Calculated properties

F$_6$MgNa$_2$Zn in Fm-3m, cubic
functional: PET-MAD-S 1.6 (machine-learned potential)
polycrystalline longitudinal sound velocity: 6.300 km/s
transverse wave speed c$_T$ in a polycrystalline solid: 3.384 km/s
elastic-constant Debye temperature T$_D$: 489.4 K

Cd$_3$GeN in Pm-3m, cubic
functional: PET-MAD-S 1.6 (machine-learned potential)
polycrystalline longitudinal sound velocity: 3.697 km/s
transverse wave speed c$_T$ in a polycrystalline solid: 1.433 km/s
elastic-constant Debye temperature T$_D$: 182.8 K

A15 Ta3Au in Pm-3n
functional: PET-OMAD-S (machine-learned potential)
polycrystalline longitudinal sound velocity: 4.013 km/s
transverse wave speed c$_T$ in a polycrystalline solid: 1.957 km/s
elastic-constant Debye temperature T$_D$: 253.0 K

Al$_3$As$_6$Ga$_5$Sb$_2$ in Amm2, orthorhombic
functional: PET-OMAD-S (machine-learned potential)
polycrystalline longitudinal sound velocity: 4.709 km/s
transverse wave speed c$_T$ in a polycrystalline solid: 2.688 km/s
elastic-constant Debye temperature T$_D$: 307.6 K

CGaMn$_2$ in C2/m, monoclinic
functional: DFT-PBEsol
remark: doubtful: it relaxed to a cell whose proportions differ from the given one's by over 8%
polycrystalline longitudinal sound velocity: 6.152 km/s
transverse wave speed c$_T$ in a polycrystalline solid: 3.147 km/s
elastic-constant Debye temperature T$_D$: 476.1 K

Al$_2$HgSrZn in Cmcm, orthorhombic
functional: DFT-PBEsol
polycrystalline longitudinal sound velocity: 4.215 km/s
transverse wave speed c$_T$ in a polycrystalline solid: 2.425 km/s
elastic-constant Debye temperature T$_D$: 288.9 K

AlNi$_2$Pt in I-4m2, tetragonal
functional: DFT-PBEsol
polycrystalline longitudinal sound velocity: 5.266 km/s
transverse wave speed c$_T$ in a polycrystalline solid: 2.592 km/s
elastic-constant Debye temperature T$_D$: 375.9 K

Ag$_3$Ba$_4$CuMg$_4$ in I4mm, tetragonal
functional: DFT-PBEsol
polycrystalline longitudinal sound velocity: 2.727 km/s
transverse wave speed c$_T$ in a polycrystalline solid: 1.396 km/s
elastic-constant Debye temperature T$_D$: 150.4 K

GaMoNi in Imma, orthorhombic
functional: DFT-PBEsol
polycrystalline longitudinal sound velocity: 6.283 km/s
transverse wave speed c$_T$ in a polycrystalline solid: 3.437 km/s
elastic-constant Debye temperature T$_D$: 487.8 K

ZrTiSi in Ima2
functional: DFT-PBEsol
polycrystalline longitudinal sound velocity: 6.965 km/s
transverse wave speed c$_T$ in a polycrystalline solid: 4.156 km/s
elastic-constant Debye temperature T$_D$: 531.9 K

Mg$_6$S$_5$Se in P-62m, hexagonal
functional: DFT-PBEsol
polycrystalline longitudinal sound velocity: 6.691 km/s
transverse wave speed c$_T$ in a polycrystalline solid: 3.835 km/s
elastic-constant Debye temperature T$_D$: 484.4 K

AgAuCu$_4$ in F-43m, cubic
functional: PET-OMat-S (machine-learned potential)
polycrystalline longitudinal sound velocity: 3.972 km/s
transverse wave speed c$_T$ in a polycrystalline solid: 1.867 km/s
elastic-constant Debye temperature T$_D$: 260.3 K

Cd$_2$HgTe$_4$Zn in Pm, monoclinic
functional: DFT-PBEsol
polycrystalline longitudinal sound velocity: 3.155 km/s
transverse wave speed c$_T$ in a polycrystalline solid: 1.556 km/s
elastic-constant Debye temperature T$_D$: 162.8 K

HfK$_2$O$_6$Ru in Fm-3m, cubic
functional: SevenNet-0 (machine-learned potential)
polycrystalline longitudinal sound velocity: 7.161 km/s
transverse wave speed c$_T$ in a polycrystalline solid: 3.902 km/s
elastic-constant Debye temperature T$_D$: 550.1 K

NbRh$_4$Sc in F-43m, cubic
functional: PET-OMat-S (machine-learned potential)
polycrystalline longitudinal sound velocity: 5.835 km/s
transverse wave speed c$_T$ in a polycrystalline solid: 3.088 km/s
elastic-constant Debye temperature T$_D$: 406.8 K

Cr$_2$Rh in Fd-3m, cubic
functional: SevenNet-l3i5 (machine-learned potential)
polycrystalline longitudinal sound velocity: 6.219 km/s
transverse wave speed c$_T$ in a polycrystalline solid: 3.025 km/s
elastic-constant Debye temperature T$_D$: 432.2 K

CoInIrLu in F-43m, cubic
functional: SevenNet-l3i5 (machine-learned potential)
polycrystalline longitudinal sound velocity: 3.747 km/s
transverse wave speed c$_T$ in a polycrystalline solid: 1.608 km/s
elastic-constant Debye temperature T$_D$: 209.8 K

Ag$_8$Ca$_3$Sr in Cm, monoclinic
functional: DFT-PBEsol
polycrystalline longitudinal sound velocity: 3.549 km/s
transverse wave speed c$_T$ in a polycrystalline solid: 1.694 km/s
elastic-constant Debye temperature T$_D$: 199.9 K

AsB$_2$P in Cm, monoclinic
functional: DFT-r2SCAN
polycrystalline longitudinal sound velocity: 9.313 km/s
transverse wave speed c$_T$ in a polycrystalline solid: 6.090 km/s
elastic-constant Debye temperature T$_D$: 853.1 K

Ba$_2$O$_6$TaZr in Fm-3m, cubic
functional: SevenNet-0 (machine-learned potential)
polycrystalline longitudinal sound velocity: 5.864 km/s
transverse wave speed c$_T$ in a polycrystalline solid: 3.180 km/s
elastic-constant Debye temperature T$_D$: 430.5 K

Re$_4$ScTi in F-43m, cubic
functional: PET-OMat-S (machine-learned potential)
polycrystalline longitudinal sound velocity: 4.619 km/s
transverse wave speed c$_T$ in a polycrystalline solid: 1.792 km/s
elastic-constant Debye temperature T$_D$: 235.6 K

BiCs$_2$O$_6$Ta in Fm-3m, cubic
functional: MACE-MPA-0 (machine-learned potential)
polycrystalline longitudinal sound velocity: 3.961 km/s
transverse wave speed c$_T$ in a polycrystalline solid: 2.681 km/s
elastic-constant Debye temperature T$_D$: 345.1 K

K2NaH2F in Cm
functional: DFT-PBEsol
polycrystalline longitudinal sound velocity: 4.649 km/s
transverse wave speed c$_T$ in a polycrystalline solid: 2.785 km/s
elastic-constant Debye temperature T$_D$: 348.7 K

BiNbRu in F-43m, cubic
functional: PET-OMat-S+D3(BJ) (machine-learned potential)
polycrystalline longitudinal sound velocity: 4.516 km/s
transverse wave speed c$_T$ in a polycrystalline solid: 2.087 km/s
elastic-constant Debye temperature T$_D$: 256.0 K